Simulation summary

| crystal | symmetry | case | functional | remark | dislocation binding energy of the defect with charge +1, positive if attractive [eV] |
|---|---|---|---|---|---|
| Si | Fd-3m | Bi_Si at the 90° Shockley partial, Burgers vector 1/6⟨112⟩, line along ⟨110⟩, glide plane (111), core structure: glide set, with the double-period reconstruction, one defect per 15.4 Å of line | HSE06 on r²SCAN geometries | the same calculation in r2SCAN missed its lab check | 0.46 |